DFT results

Within r2SCAN+rVV10, the reaction Al(CH3)2* → AlCH3* + CH3* (decomposition of an adsorbed fragment; the group's CH3 moves to a surface Ga atom that is two bonds from its site, and its Al atom bonds to a surface As atom that is bonded to its site) at a threefold atom at the trench's edge and the dimer atom that it bears (Ga-CH3 and As-Al(CH3)2) on otherwise clean GaAs(001)-β2(2×4) (2.55 nm² cell) (remark: the surface rearranged as it relaxed) is found to have a length of the new C-Ga bond in the product of 1.96 Å and a length of the new Al-As bond in the product of 2.38 Å.